Calculated properties

compound, space group, method, result, lab value
HfSnGe₂O₈, I4̄m2, PBEsol, density 6.848 g/cm³; mean distance to the nearest neighbour 1.811 Å; lattice constant a 6.627 Å; lattice constant c 6.300 Å; mean distance from Ge to its 4 nearest neighbours 1.754 Å, -
Zr₅AsSb₃, P6₃/mcm, LDA, density 8.183 g/cm³; mean distance to the nearest neighbour 2.801 Å; lattice constant a 8.497 Å; lattice constant c 5.818 Å; mean distance from As to its 8 nearest neighbours 2.730 Å, -
YSc₃AlN₅, Imm2, PBEsol, density 4.687 g/cm³; mean distance to the nearest neighbour 2.182 Å; lattice constant a 3.159 Å; lattice constant b 4.545 Å; lattice constant c 15.83 Å; mean distance from Sc to its 6 nearest neighbours 2.249 Å, -
chalcopyrite zinc germanium phosphide, -, PBEsol, density 4.195 g/cm³; mean distance to the nearest neighbour 2.341 Å; lattice constant a 5.432 Å; lattice constant c 10.73 Å; mean distance from Zn to its 4 nearest neighbours 2.346 Å, "density 4.17 g/cm³ (chalcopyrite), a = 5.465 Å"